Task: estimate the AM05 result for CdSnSTe in R3m (remark: doubtful: it includes the strain energy of another functional's geometry).
Answer: energy relative to the P21/m ordering 0.412 meV per atom

Q: What does rVV10 give for SbSeCl in Cm?
A: The energy relative to the P21/m ordering is -4.626 meV per atom.